{"formula": "diamond cubic Si", "sg": "Fd-3m", "case": "As on Si's site next to a vacancy of Si, charge 0, spin 1/2, about Cs symmetry, nucleus: Si with 4 Si at 2.36 Å, 5.92 Å from the atom with the most spin, mean of 2 alike", "xc": "r²SCAN on HSE06 geometries", "remark": "the isotropic part lacks core polarization", "A_iso(²⁹Si) [MHz]": -12.9, "A_dip(²⁹Si) (A∥ = A_iso + 2A_dip) [MHz]": -1.96}